{"formula": "AlEt3 adsorbed on Ge(100)-(2×1), with one H on each dimer atom", "case": "coverage 0.78 per nm², intact", "xc": "r²SCAN+rVV10", "remark": "not checked against measurements; counts from the monomer, though the vapour can be largely dimers", "binding energy to the surface (negative if bound) [eV]": -0.73}
{"formula": "atomic Cl adsorbed on amorphous SiO2 with 4.1 F per nm²", "case": "coverage 0.69 per nm²", "xc": "ωB97M-V//r²SCAN+rVV10", "remark": "not checked against measurements; one small patch, and a learned potential made the glass; the surface is metastable, as it has a lower form", "binding energy to the surface (negative if bound) [eV]": -0.25, "adsorption energy with respect to 1/2 Cl2(g) [eV]": 1.00}
{"formula": "C6H5NH2 adsorbed on bare Mo(110)", "case": "coverage 0.89 per nm², intact", "xc": "vdW-DF2", "remark": "the same calculation in r2SCAN+rVV10 missed its lab check", "binding energy to the surface (negative if bound) [eV]": -1.31}
{"formula": "Nb(NtBu)(NEt2)3 adsorbed on bare Cu(111)", "case": "coverage 0.67 per nm², intact", "xc": "vdW-DF2", "remark": "the same calculation in r2SCAN+rVV10 missed its lab check", "binding energy to the surface (negative if bound) [eV]": -0.95}
{"formula": "EtSH adsorbed on Si(111), with one CH3 on each top Si atom", "case": "coverage 0.87 per nm², intact", "xc": "r²SCAN+rVV10", "remark": "not checked against measurements", "binding energy to the surface (negative if bound) [eV]": -0.26}
{"formula": "Fe(acac)3 adsorbed on hydroxylated α-Al2O3(0001), with 15.3 bridging OH per nm²", "case": "coverage 0.73 per nm², intact", "xc": "RPBE-D3//r²SCAN+rVV10", "remark": "not checked against measurements", "binding energy to the surface (negative if bound) [eV]": -1.34}
{"formula": "NbCl5 adsorbed on hydroxylated anatase TiO2(001), with 4.7 terminal OH per nm²", "case": "coverage 0.78 per nm², intact", "xc": "rev-vdW-DF2//r²SCAN+rVV10", "remark": "not checked against measurements; the real surface's reconstruction is left out", "binding energy to the surface (negative if bound) [eV]": -1.17}
{"formula": "ClF3 adsorbed on amorphous InGaZnO4 with 6.9 OH per nm²", "case": "coverage 0.86 per nm², intact", "xc": "ωB97M-V//r²SCAN+rVV10", "remark": "not checked against measurements; one small patch, and a learned potential made the glass; the surface is metastable, as it has a lower form; at best metastable, as a reacted form is lower in r2SCAN+rVV10", "binding energy to the surface (negative if bound) [eV]": -0.87}
{"formula": "Ru(CH2CHCHCH2)(PhEt) adsorbed on Ru(0001) precovered with 1.3 PhEt per nm²", "case": "1.59 nm² cell, PhEt: ethylbenzene", "xc": "optB88-vdW//rev-vdW-DF2", "remark": "the same calculation in rev-vdW-DF2 missed its lab check on clean surfaces", "ΔE_ads (negative for stable adsorption) [eV]": -2.65, "ΔE_ads relative to the clean surface (positive = weaker adsorption) [eV]": 0.61}
{"formula": "adsorbed P(CH3)3 on Al-terminated θ-CuAl2(001)", "xc": "r²SCAN+rVV10//rev-vdW-DF2", "remark": "the same calculation in rev-vdW-DF2 missed its lab check", "ΔE_ads (negative for stable adsorption) [eV]": -1.32, "formation energy relative to CH4(g), PH3(g) and H2(g) [eV]": 0.18}
{"formula": "benzotriazole adsorbed on a free monolayer of MoS2", "case": "coverage 0.72 per nm², intact", "xc": "HSE06-D3//r²SCAN+rVV10", "remark": "not checked against measurements", "binding energy to the surface (negative if bound) [eV]": -0.85}
{"formula": "CH3CH(CH3)CH3 adsorbed on CsCl-type RuSi(110) with Ru/Si termination", "xc": "rev-vdW-DF2", "remark": "this method missed its lab check", "ΔE_ads (negative for stable adsorption) [eV]": -0.50, "formation energy ΔE_f with respect to gaseous CH4 and H2 [eV]": 1.40}
{"formula": "MeSH adsorbed on bare C54-TiSi2(001)", "case": "coverage 0.64 per nm², intact", "xc": "rev-vdW-DF2", "remark": "not checked against measurements; the thin slab distorts; the surface is metastable, as it has a lower form", "binding energy to the surface (negative if bound) [eV]": -1.14}
{"formula": "incoming Cl atom adsorbed on Ir(111) with 9.7 O per nm² already on the surface", "case": "1.03 nm² cell", "xc": "r²SCAN+rVV10//rev-vdW-DF2", "remark": "the same calculation in rev-vdW-DF2 missed its lab check on clean surfaces; the layer rearranges into a higher form than its reference, and a lower one may exist; the search may have missed a lower arrangement of the layer", "ΔE_ads (negative for stable adsorption) [eV]": -2.56, "ΔE_ads relative to the clean surface (positive = weaker adsorption) [eV]": 0.84}
{"formula": "HCHO/Ni(111) adsorption system", "xc": "RPBE//rev-vdW-DF2", "remark": "the same calculation in rev-vdW-DF2 missed its lab check", "ΔE_ads (negative for stable adsorption) [eV]": -0.23, "formation energy relative to CH4(g), H2O(g) and H2(g) [eV]": 2.14}
{"formula": "EtSH adsorbed on bare bixbyite In2O3(111)", "case": "coverage 0.56 per nm², intact", "xc": "ωB97M-V//r²SCAN+rVV10", "remark": "not checked against measurements; at best metastable, as a reacted form is lower in r2SCAN+rVV10", "binding energy to the surface (negative if bound) [eV]": -1.00}
{"formula": "MoF3 adsorbed on Si-terminated Mo5Si3(110)", "xc": "optB88-vdW//rev-vdW-DF2", "remark": "the same calculation in rev-vdW-DF2 missed its lab check", "ΔE_ads (negative for stable adsorption) [eV]": -3.34, "ΔE_f (vs. Mo(s), HF(g), H2(g)) [eV]": -2.17}
{"formula": "InCl3 adsorbed on bare wurtzite-phase ZnO(10-10)", "case": "coverage 0.75 per nm², intact", "xc": "rev-vdW-DF2//r²SCAN+rVV10", "remark": "not checked against measurements; counts from the monomer, though the vapour can be largely dimers", "binding energy to the surface (negative if bound) [eV]": -3.03}
{"formula": "TMA/RuAl(110) (clean surface)", "case": "coverage 1.00 per nm², intact", "xc": "rev-vdW-DF2", "remark": "the same calculation in r2SCAN+rVV10 missed its lab check; counts from the monomer, though the vapour can be largely dimers", "binding energy to the surface (negative if bound) [eV]": -1.85}
{"formula": "AlMe2(OiPr) adsorbed on bare NiAl(110)", "case": "coverage 1.08 per nm², intact", "xc": "rev-vdW-DF2", "remark": "the same calculation in r2SCAN+rVV10 missed its lab check; counts from the monomer, though the vapour can be largely dimers", "binding energy to the surface (negative if bound) [eV]": -1.88}
{"formula": "CH3Cl adsorbed on Si-terminated NiSi2(111)", "xc": "RPBE//rev-vdW-DF2", "remark": "the same calculation in rev-vdW-DF2 missed its lab check", "ΔE_ads (negative for stable adsorption) [eV]": 0.11, "formation energy relative to CH4(g), HCl(g) and H2(g) [eV]": 1.04}
{"formula": "PH3 adsorbed on bare cubic TaN(100), distorted", "case": "coverage 0.65 per nm², intact", "xc": "RPA@PBEsol//r²SCAN+rVV10", "remark": "not checked against measurements; the program warned about an electronic state; the thin slab distorts; the surface is metastable, as it has a lower form", "binding energy to the surface (negative if bound) [eV]": -0.85}
{"formula": "H2 adsorbed on Al/Ir-terminated IrAl(110)", "xc": "RPBE//rev-vdW-DF2", "remark": "the same calculation in rev-vdW-DF2 missed its lab check", "ΔE_ads (negative for stable adsorption) [eV]": 0.01}
{"formula": "dicobalt hexacarbonyl tert-butylacetylene adsorbed on fluorinated monoclinic ZrO2(-111), with 18.0 F per nm²", "case": "coverage 0.75 per nm², intact", "xc": "r²SCAN+rVV10", "remark": "not checked against measurements; the surface is metastable, as it has a lower form", "binding energy to the surface (negative if bound) [eV]": -0.94}